Simulation summary

r2SCAN+SOC gives CuAgScY in P4mm, tetragonal a density of states within about 0.2 eV of the Fermi level of 0.638 states/eV per atom and a mean Fermi velocity of 4.231 10⁵ m/s.
LDA gives the CaH2F4(010) surface in Fddd, orthorhombic (5.0 Å thick) (remark: doubtful: it includes the strain energy of another functional's geometry) a surface energy of 0.60 J/m2.
HSE06 gives GeSb2Te4 in R3m, rhombohedral (remark: doubtful) a theoretical widest gap near the Fermi level of 0.579 eV and a theoretical gap between filled and empty levels of 0.579 eV.
PBEsol gives the GaIn2Mg3Ca3(10-10) surface in P-62m, hexagonal (6.9 Å thick) a surface energy of 0.90 J/m2.